Computed values

the gas-phase ligand exchange Co(acac)2 + AlH(CH3)2 → CoH(acac) + Al(acac)(CH3)2, acac: acetylacetonate by ωB97X-D3(BJ) -> bond length r(Co–O) (reactant 1, reacting bond) 1.95 Å, Mayer bond order of the reacting Co-O bond in the first reactant 0.97, Hirshfeld partial charge on the Co atom of the first reactant 0.43 e, bond distance d(Al–H) (reactant 2, reacting bond) 1.59 Å, Mayer bond index for the Al-H bond that reacts in the second reactant 0.94, Hirshfeld charge of the aluminum atom in the second reactant 0.55 e